According to r²SCAN+rVV10, orthorhombic ordered Mg₀.₇₅Cd₀.₂₅Se (Pmn2₁) (temperature: 300) has a largest principal value of the r2SCAN BTE lattice thermal conductivity tensor at room temperature of 6.61 W/mK, an isotopically pure average lattice thermal conductivity at room temperature (r2SCAN, BTE) of 6.28 W/mK, a four-phonon scattering fraction for heat-carrying modes at room temperature from the Boltzmann transport equation with r2SCAN of 15.8 %, a MFP below which phonons contribute 50% of κ_lat at room temperature (r²SCAN, BTE) of 100.5 nm, a lattice contribution to the thermal conductivity along a at room temperature (Boltzmann transport, r2SCAN functional) of 6.12 W/mK and a BTE-calculated b-direction phonon thermal conductivity κ_ph at room temperature in r2SCAN of 5.39 W/mK.
According to r²SCAN+rVV10, tetragonal TaTiSe (P4/nmm) has a transport spin polarisation P_t (negative for minority spin) of 0.00 %, an rms Fermi velocity of 4.14 10⁵ m/s, a lowest intraband plasma frequency over all polarization directions of 1.14 eV, a resistivity–mean free path product of 17.7 10⁻¹⁶ Ω m², a ρ × λ (best axis) of 12.4 10⁻¹⁶ Ω m² and a ρ_0λ along the worst transport axis of 120.0 10⁻¹⁶ Ω m².
At the HSE06 level, monoclinic Be₂MgS₃ (Cc) shows a magnetization M of 0.00 μ_B/atom.
According to r²SCAN+rVV10, rocksaline MoMgN₂ has a formation energy from the elements of -1.13 eV per atom.
According to r2SCAN, tetragonal sodium erbium fluoride (I4₁/amd) has a shear modulus of elasticity of 40 GPa and an E of 103 GPa.
According to r²SCAN+U, monoclinic Mo₂FeAgO₈ (P2/c) has a magnetization M of 0.00 μ_B/atom.
At the r2SCAN level, Cd2Sn2SbP3 (C2) shows a volumetric mass density of 5.09 g/cm3, an energy above the convex hull of competing phases of 27 meV atom⁻¹ and a cohesive energy (E_coh) of 2.79 eV per atom.
At the DD-RSH-CAM with spin-orbit coupling level, tetragonal In₃ScS₆ (I4₁/amd) shows a calculated DD-RSH-CAM direct–fundamental gap difference E_g,dir − E_g of 0.07 eV.
At the r²SCAN+rVV10, calibrated level, rhombohedral BiSnZnSb (R3m) shows a ¹¹⁹Sn Mössbauer isomer shift of 2.19 mm/s.
According to r²SCAN's bands fitted to HSE06's (with spin-orbit coupling), AgBi2Se3Cl (C2/m) (temperature: 900, bands: hse06, carriers: electrons, doping: 19) has a HSE06+SOC band gap of the bands used of 0.59 eV.
According to r²SCAN+rVV10, tetragonal UNa₄O₅ (I4/m) has an incompressibility of 64 GPa.
At the derived from displacements and Berry phases for the dielectric response (r²SCAN) level, GdAlO3 perovskite (Pnma) shows a lowest polar transverse optical phonon frequency ω_TO of 129 cm^-1.
According to PET-OMATPES scaled to r²SCAN, in a cluster expansion on structures that the potential relaxed and DFT didn't, monoclinic RuY₂Ge₂ (C2/m) (pair: Ge Ru) has an antisite concentration at 1000 K from a DFT-scaled cluster expansion of a machine-learned potential of 0.0 % and an ordering energy from an MLIP-based cluster expansion, scaled to DFT of 227 meV atom⁻¹.
At the r2SCAN level, Li4MgAu (P6/mmm) shows an incompressibility of 35 GPa.
At the r2SCAN level, rhombohedral CuLuO₂ (R3̄m) shows a lattice contribution to the thermal conductivity along a at room temperature (Boltzmann transport, r2SCAN functional) of 18.57 W/mK, a BTE-calculated b-direction phonon thermal conductivity κ_ph at room temperature in r2SCAN of 18.57 W/mK, a κ_L,c(300 K) from DFT (r2SCAN) + phonon BTE of 21.86 W/mK, a MFP below which phonons contribute 50% of κ_lat at room temperature (r²SCAN, BTE) of 163.6 nm, an isotopically pure average lattice thermal conductivity at room temperature (r2SCAN, BTE) of 19.86 W/mK and a four-phonon scattering fraction for heat-carrying modes at room temperature from the Boltzmann transport equation with r2SCAN of 14.0 %.
At the r²SCAN, from the Fermi surface level, hexagonal Ga₄ZnCa (P6/mmm) shows an average plasma frequency of 7.08 eV.